Computed values

compound, system, functional, remark, out-of-plane electric field in the film (negative if it opposes the polarization) [MV/cm]
tetragonal-phase (P4mm) PbZr0.5Ti0.5O3(001) with SrO-terminated SrNbO3(001) top and bottom contacts shorted together, "17 cation planes thick, ending in (Zr,Ti)O2, ordered alloy, cubic perovskite SrNbO3 strained to fit the film, abrupt single-domain model", RPBE on r²SCAN+rVV10 geometries, "not checked against measurements; sensitive to the k-mesh; carriers spilled into the film in r2SCAN+rVV10, so barriers and fields reflect a pinned band edge, not the interface", -2.4
"W/o-Hf0.5Zr0.5O2/W stack in short circuit ((001)-oriented Pca2_1 film, (110)-oriented metal)", "8 cation planes thick, ordered alloy, bcc W strained to fit the film, abrupt single-domain model, polarization counted from cubic fluorite, with 1 O added for each outermost cation at its top interface, polarized toward the top interface", TASK on r²SCAN+rVV10 geometries, not checked against measurements, -0.3
short-circuited CoAl/KNbO3/CoAl (001) heterostructure with Co-terminated CoAl and with KNbO3 in the tetragonal P4mm phase, "17 cation planes thick, ending in NbO2, CsCl-type CoAl strained to fit the film, abrupt single-domain model", LDA on r²SCAN+rVV10 geometries, "not checked against measurements; sensitive to the k-mesh; carriers spilled into the film in r2SCAN+rVV10, so barriers and fields reflect a pinned band edge, not the interface", -2.1
"Mo/o-Hf0.5Zr0.5O2/Mo stack in short circuit ((001)-oriented Pca2_1 film, (110)-oriented metal)", "8 cation planes thick, ordered alloy, bcc Mo strained to fit the film, abrupt single-domain model, polarization counted from cubic fluorite, with Nb in place of all the outermost cations and 1/2 O added for each outermost cation at its top interface, polarized away from the top interface", PBEsol on r²SCAN+rVV10 geometries, not checked against measurements, -3.3
"Ru/o-ZrO2/Ru stack in short circuit ((001)-oriented Pca2_1 film, (0001)-oriented metal)", "8 cation planes thick, hcp Ru strained to fit the film, abrupt single-domain model, polarization counted from cubic fluorite", LDA on r²SCAN+rVV10 geometries, not checked against measurements; the electrode is strained by up to 5.5%, 0.9
shorted metal-ferroelectric-metal structure of Pca2_1 HfO2(001) with B-terminated TiB2(0001) as top and bottom electrodes, "8 cation planes thick, AlB2-type TiB2 strained to fit the film, abrupt single-domain model, polarization counted from cubic fluorite", r²SCAN+rVV10, not checked against measurements, 2.9
tetragonal-phase (P4mm) BaTiO3(001) with SrO-terminated SrRuO3(001) top and bottom contacts shorted together, "17 cation planes thick, ending in TiO2, cubic perovskite SrRuO3 strained to fit the film, abrupt single-domain model, with Hf in place of all the outermost cations at its top interface, polarized away from the top interface", TASK on r²SCAN+rVV10 geometries, not checked against measurements, -2.4
short-circuited TiN(111)/wz-AlN(0001)/TiN(111) heterostructure with each electrode terminated by its Ti plane, "6 cation planes thick, rock-salt TiN strained to fit the film, abrupt single-domain model", RPBE on r²SCAN+rVV10 geometries, not checked against measurements; the film is so thin that its interfaces distort its middle; sensitive to spin, 2.1
short-circuited CoSi2(001)/Hf0.5Zr0.5O2(001)/CoSi2(001) capacitor with a ferroelectric Pca2_1 film and Si-terminated electrodes, "16 cation planes thick, ordered alloy, fluorite-type CoSi2 strained to fit the film, abrupt single-domain model, polarization counted from cubic fluorite", LDA on r²SCAN+rVV10 geometries, not checked against measurements; the electrode is strained by up to 5.1%, 0.0
shorted MIM capacitor with a wurtzite GaN(0001) dielectric and Rh(111) electrodes, "8 cation planes thick, fcc Rh strained to fit the film, abrupt single-domain model", PBEsol on r²SCAN+rVV10 geometries, not checked against measurements, 0.9
"short-circuited Au/KNbO3/Au heterostructure (tetragonal P4mm film, all layers (001)-oriented)", "17 cation planes thick, ending in KO, fcc Au strained to fit the film, abrupt single-domain model", PBEsol on r²SCAN+rVV10 geometries, "not checked against measurements; a band edge is near the Fermi level in r2SCAN+rVV10, so carriers may spill into the film", -1.0
"short-circuited Cr/BaTiO3/Cr heterostructure (tetragonal P4mm film, all layers (001)-oriented)", "16 cation planes thick, ending in TiO2 below and BaO above, bcc Cr strained to fit the film, single domain, polarized away from the top interface", r²SCAN+rVV10, "not checked against measurements; an interface reacted; carriers spilled into the film in r2SCAN+rVV10, so barriers and fields reflect a pinned band edge, not the interface", 1.5
a shorted capacitor of polar (Pca21) Hf0.5Zr0.5O2 (111) between Ru(0001) electrodes, "8 cation planes thick, ordered alloy, hcp Ru strained to fit the film, abrupt single-domain model, polarization counted from cubic fluorite", TASK on r²SCAN+rVV10 geometries, not checked against measurements, 1.1
(0001)-oriented wurtzite-type Ga0.67Sc0.33N between Mo-terminated MoN(0001) electrodes at zero bias, "8 cation planes thick, ordered alloy with zigzag chains of the rarer cation, NiAs-type MoN strained to fit the film, single domain", RPBE on r²SCAN+rVV10 geometries, not checked against measurements; an interface reacted, 0.0
a shorted capacitor of wurtzite Al0.75Sc0.25N (0001) between Hf(0001) electrodes, "8 cation planes thick, ordered alloy with zigzag chains of the rarer cation, hcp Hf strained to fit the film, single domain", RPBE on r²SCAN+rVV10 geometries, not checked against measurements; an interface reacted, 4.2
short-circuited HfN(111)/wz-GaN(0001)/HfN(111) heterostructure with each electrode terminated by its N plane, "8 cation planes thick, rock-salt HfN strained to fit the film, abrupt single-domain model", r²SCAN+rVV10, "not checked against measurements; an electrode reconstructed; sensitive to the k-mesh; a band edge is near the Fermi level in r2SCAN+rVV10, so carriers may spill into the film", 2.1